Computed values

crystal  space group  case  functional  result
gray antimony (Sb)  -  +2.25% biaxial strain parallel to (0001)  PBEsol  εzz (z normal to the (0001) plane) -2.351 %
H4ScNF4  I4/mcm  at 2 GPa  r²SCAN+D3(BJ)  (V − V0)/V0 -4.073 %